First-principles data

Q: What does r2SCAN meta-GGA give for ZnPt2AuO6 (Cmmm)?
A: The mean Bader atomic volume of zinc is 9.9 Å³, the mean Bader atomic volume of platinum is 13.7 Å³, the mean Bader atomic volume of gold is 17.1 Å³ and the mean Bader atomic volume of oxygen is 10.3 Å³.

Task: estimate the r2SCAN meta-GGA result for Zn₄AuAgLa₂ (Amm2).
Answer: mean Bader atomic volume of lanthanum 22.5 Å³, mean Bader atomic volume of silver 22.8 Å³, mean Bader atomic volume of gold 25.9 Å³ and mean Bader atomic volume of zinc 17.9 Å³

Q: What does r2SCAN+rVV10 give for C₁₅H₁₆N₂S (P-1)?
A: The mean Bader atomic volume of carbon is 10.4 Å³, the mean Bader atomic volume of hydrogen is 6.4 Å³, the mean Bader atomic volume of nitrogen is 13.3 Å³ and the mean Bader atomic volume of sulfur is 31.4 Å³.

Q: What does r2SCAN meta-GGA give for Al₈NbHf₃ (R3m)?
A: The mean Bader atomic volume of hafnium is 17.1 Å³, the mean Bader atomic volume of niobium is 19.8 Å³ and the mean Bader atomic volume of aluminum is 16.2 Å³.

Task: estimate the r2SCAN meta-GGA result for GaAg₂Sc₃ (P4/mmm).
Answer: mean Bader atomic volume of scandium 12.1 Å³, mean Bader atomic volume of silver 27.3 Å³ and mean Bader atomic volume of gallium 26.0 Å³

Task: estimate the r2SCAN meta-GGA result for TiYS₃ (P2₁/c).
Answer: mean Bader atomic volume of yttrium 14.4 Å³, mean Bader atomic volume of titanium 9.4 Å³ and mean Bader atomic volume of sulfur 23.5 Å³

Q: What does r2SCAN meta-GGA give for MoTi₂Ge (P4/mmm)?
A: The mean Bader atomic volume of titanium is 10.5 Å³, the mean Bader atomic volume of molybdenum is 20.2 Å³ and the mean Bader atomic volume of germanium is 20.3 Å³.

Task: estimate the r2SCAN meta-GGA result for Zr3NiRhCuAl3 (P-6).
Answer: mean Bader atomic volume of zirconium 14.4 Å³, mean Bader atomic volume of nickel 24.5 Å³, mean Bader atomic volume of rhodium 26.1 Å³, mean Bader atomic volume of copper 20.9 Å³ and mean Bader atomic volume of aluminum 11.3 Å³

Task: estimate the r2SCAN meta-GGA result for CuRh₅La₈ (I-4).
Answer: mean Bader atomic volume of lanthanum 24.0 Å³, mean Bader atomic volume of rhodium 29.8 Å³ and mean Bader atomic volume of copper 26.9 Å³

Q: What does r2SCAN+rVV10 give for ZnCl₂·3H₂O (P-1)?
A: The mean Bader atomic volume of zinc is 10.5 Å³, the mean Bader atomic volume of oxygen is 17.8 Å³, the mean Bader atomic volume of hydrogen is 2.2 Å³ and the mean Bader atomic volume of chlorine is 31.3 Å³.

Task: estimate the r2SCAN meta-GGA result for RuSr₃N₃ (P6₃/m).
Answer: mean Bader atomic volume of strontium 19.8 Å³, mean Bader atomic volume of ruthenium 20.9 Å³ and mean Bader atomic volume of nitrogen 17.5 Å³

Task: estimate the r2SCAN+rVV10 result for GaY₅Te₅ (C2/m).
Answer: mean Bader atomic volume of yttrium 16.8 Å³, mean Bader atomic volume of gallium 37.5 Å³ and mean Bader atomic volume of tellurium 43.7 Å³